Simulation summary

formula  space group  system  theory  volume [Å^3/atom]
SbAsSSeI2  P21  2 + 2 superlattice  PET-MAD-S 1.6+D3(BJ) (machine-learned potential)  30.1
monoclinic SnGe3S2Se2  Pm  -  LDA  21.1
Li2Al2P2IBr  P3m1  1 + 1 superlattice  PBEsol  25.1
tetragonal MnFeCo  I4mm  -  PET-OMat-S (machine-learned potential)  11.0
monoclinic Li2Cu2TiS4  Cm  2 + 2 superlattice  PBE+rVV10L  18.5
trigonal YAlN2  P3m1  -  PET-MAD-S 1.6 (machine-learned potential)  14.3
cubic BaSrHf2O6  Fm-3m  -  r2SCAN  14.1
tetragonal Ba2Cd2BiAsF2  P4mm  1 + 1 superlattice  PET-MAD-S 1.6 (machine-learned potential)  25.2
orthorhombic Co2Pt2CuNi  Pmn2_1  2 + 2 superlattice  PBEsol  12.3
tetragonal PbSnSeTe  P4/mmm  -  PET-MAD-S 1.6 (machine-learned potential)  31.4
cubic Mg3Sb2As4  P-43m  -  r2SCAN  28.0
tetragonal Ga2SbAs  P-4m2  2 + 2 superlattice  PET-OMAD-S (machine-learned potential)  25.5
tetragonal GeZnO2  P4mm  -  rev-vdW-DF2  15.0
Al2SbAs  Pmc21  1 + 1 superlattice  PBE+D3(BJ)  25.8
CdGeN2  P3m1  -  PBEsol  13.4
trigonal Ag2AlGaTe4  P3m1  1 + 1 superlattice  PET-MAD-S 1.6 (machine-learned potential)  31.3